Computed values

Y3CuAl3Si2 (P-62m) by DFT-r2SCAN → 300 K resistivity of 8-nm-wide square nanowires from r2SCAN, corrected for spin-orbit interaction where applicable 49.0 uOhm cm, Drude momentum relaxation time of electrons at 300 K in r2SCAN, with any spin-orbit coupling correction included 11.1 fs, phonon-limited resistivity at 77 K from the Ziman formula (r2SCAN, including any spin-orbit correction) 4.17 uOhm cm, ħω_p (r²SCAN) 3.50 eV, d ln ρ_e-ph/dT at T = 300 K (r2SCAN, SOC-corrected where applicable) 0.385 % per K, resistivity anisotropy ρ_max/ρ_min (r2SCAN, with any spin-orbit correction) 1.62
full-Heusler MnNi2Ge by r2SCAN+DMFT at 600 K with a fixed double counting → change in resistivity ρ on lowering the assumed scattering rate from Γ to Γ/10 28 %, thermoelectric power factor S²σ of the paramagnetic phase at 600 K from DMFT 2.8 μW/(cm K²), electronic thermal conductivity κ_e in the paramagnetic state at 600 K from DMFT 15.8 W m-1 K-1
BiIn3S6 (P21/m) by DFT-HSE06 → formation energy per atom -0.6 eV/atom
Ba3Sc2WO9 (P-3m1) by r2SCANh → static dielectric constant ε_0 31
Sn4TiO10 (No. 113) by DFT-HSE06 → calculated direct band gap 3.18 eV, calculated band gap with SOC 3.19 eV, crystallographic density D_x 6.47 g/cm3, energy relative to competing phases 23 meV per atom
RuLaBa2O6 (No. 12) by DFT-r2SCAN → magnetic moment 0.0 μ_B/atom
Ga2Ni2MgLi (No. 164) by r2SCAN, with independent particles → extinction coefficient k of the film at 248 nm 2.57, film refractive index at 248 nm 1.84
Ge2Te3 (No. 166), temperature: 300 by Boltzmann equation in r2SCAN+rVV10 (remark: relaxed again to a c axis 9% longer than its try's) → mode-averaged phonon linewidth normalized by frequency at 300 K in r2SCAN with van der Waals corrections 3.1 %, off-diagonal share of the lattice thermal conductivity at 300 K from r2SCAN Boltzmann transport 6.56 %
In4AsP3 (No. 121) by DFT-HSE06 → N_v*K* for holes (HSE06) 1.9, smallest principal hole effective mass (HSE06) 0.50 m_0, largest principal hole effective mass (HSE06) 0.50 m_0, minimum same-k energy spacing between the topmost valence band and the next near the valence band maximum in HSE06 0.00 eV, assured HSE06 complexity factor for holes 1.9, assured hole density-of-states effective mass (HSE06) 0.77 m_0
In3Se (R-3m), (10-11) surface by r2SCAN+rVV10 → WF 4.0 eV
AlYTeO6 (No. 163) by Boltzmann equation in r2SCAN → off-diagonal share of the lattice thermal conductivity at 300 K from r2SCAN Boltzmann transport 2.76 %, r2SCAN Boltzmann-transport lattice thermal conductivity anisotropy (highest/lowest direction) at 300 K 1.28, smallest principal value of the lattice thermal conductivity tensor at 300 K from the Boltzmann transport equation with r²SCAN 9.87 W m-1 K-1, mean relative phonon linewidth at 300 K (r2SCAN) 0.9 %, directionally averaged lattice contribution to the thermal conductivity at 300 K (DFT, r2SCAN) 11.68 W m-1 K-1
GaScO3 (No. 12) by a fit to the RPA's screening (on r2SCAN's bands) → inverse screening radius 1.44 Å⁻¹
zinc silicate-II by TASK → calculated E_g,dir^TASK − E_g,fund^TASK 0.11 eV
Zn2CdMgTe4 (No. 121) by DFT-r2SCAN → optical dielectric constant calculated with r2SCAN 6.91
PdIr2Sc4 (No. 139) by DFT-r2SCAN → crystallographic density D_x 8.58 g/cm3, energy relative to competing phases 74 meV per atom, energy of cohesion 5.82 eV/atom, total DOS at the Fermi energy 0.56 per eV per atom
ZnTa2O6 (P42/mnm) by Boltzmann equation in r2SCAN → off-diagonal share of the lattice thermal conductivity at 300 K from r2SCAN Boltzmann transport 15.06 %, r2SCAN Boltzmann-transport lattice thermal conductivity anisotropy (highest/lowest direction) at 300 K 1.14, smallest principal value of the lattice thermal conductivity tensor at 300 K from the Boltzmann transport equation with r²SCAN 4.15 W m-1 K-1, average phonon linewidth-to-frequency ratio at 300 K from the Boltzmann transport equation with r2SCAN 4.19 %, directionally averaged lattice contribution to the thermal conductivity at 300 K (DFT, r2SCAN) 4.53 W m-1 K-1
Chevrel phase Mo6CaS8 by r2SCAN+rVV10 → magnetic moment 0.0 μ_B/atom
RhSc3C4 (No. 12) by DFT-r2SCAN → crystallographic density D_x 5.12 g/cm3, energy relative to competing phases -28 meV per atom, energy of cohesion 6.62 eV/atom, total DOS at the Fermi energy 0.19 per eV per atom
Ni5FeP (No. 123) by DFT-r2SCAN → shear modulus μ 97 GPa, E-modulus 253 GPa
GaFe8(001) slab (No. 139) by DFT-r2SCAN → WF 3.9 eV
Ga2MgSiN4 (No. 121) by DFT-r2SCAN → formation energy per atom -1.0 eV/atom
Nb3WSe2S6 (Imm2) by rev-vdW-DF2 → magnetic moment 0.0 μ_B/atom
Ga8SbAs7 (No. 216) by AMSET without the carriers' screening of phonons (r2SCAN's bands fitted to HSE06's, with spin-orbit coupling) → AMSET-predicted Seebeck coefficient α at 600 K for 10¹⁹ cm⁻³ electron doping -101 uV/K, 1/τ_POP (electrons, pure crystal, 600 K) 9.9 per ps, relative contribution of polar optical phonons to electron scattering in the pure crystal at 600 K 90 %, n-type electrical conductivity from AMSET at a carrier density of 10¹⁹ cm⁻³ and T = 600 K 1323 S/cm
InCo (No. 191) by DFT-PBEsol → shear modulus μ 23 GPa, E-modulus 64 GPa
PdNa2P (No. 63), wavelength: 633, thickness: 10 by PBEsol, from the optical spectrum → free-carrier plasma frequency ω_p 2.88 eV
Sr3FeWO7 (I4mm), gap: own, wavelength: 264, period: 106, width: 32, height: 160 by r2SCAN+U, with independent particles → film refractive index at 264 nm 2.43, extinction coefficient k of the film at 264 nm 0.72
Al3Pd2Ti (No. 123) by phonons alone in r2SCAN, at 300 K → electron MFP at 300 K from r²SCAN 9.4 nm
ilmenite-type CuVO3 (R-3), start: r²SCAN, carriers: electrons by G₀W₀@r2SCAN, with spin-orbit coupling where it matters, at 300 K → electron DOS effective mass (G0W0) 10.7 m_0
K2MnBr5 (I4mm) by r2SCAN+rVV10 → largest local moment 3.75 μB, magnetization 0.18 T, min(E_non-FM) − E_FM 18 meV per magnetic atom
orthorhombic lanthanum chromite by DFT-HSE06 → calculated direct band gap 4.44 eV, calculated band gap with SOC 4.39 eV [measured: band gap 3.21 eV (powder)]
NiCoSi(013) slab (No. 62) by DFT-r2SCAN → WF 5.0 eV
DyHfB4 (P6/mmm) by DFT-r2SCAN → crystallographic density D_x 9.77 g/cm3, energy relative to competing phases -18 meV per atom, total DOS at the Fermi energy 0.20 per eV per atom